First-principles data

crystal	space group	functional	average Bader charge of Cs [e]	average Bader charge of Tm [e]	average Bader charge of Co [e]	average Bader charge of S [e]
CsTmCoS3	Cmcm	r2SCAN+rVV10	0.82	1.95	0.83	-1.20